We ran RPBE//rev-vdW-DF2 on Ru(0001) with adsorbed HCOO (remark: the same calculation in rev-vdW-DF2 missed its lab check) and found that its formation energy relative to H2O(g), CH4(g) and H2(g) is 1.57 eV.